Calculations on monoclinic CsRbMg3SiAs4 in P2, no. 3 with r2SCAN yield a mean nearest-neighbour (NN) distance of rubidium for a coordination number of 20 of 4.119 Å and a mean nearest-neighbour (NN) distance of cesium for a coordination number of 20 of 4.120 Å.